Ag3Pd5 (Cmmm), under uniaxial strain of -0.8% in the [010] direction
functional: HISS
volume per atom: 15.9 Å3/atom

BaSr2SiO5 (Fmmm)
functional: rigid-ion Morse (force field)
volume per atom: 15.6 Å3/atom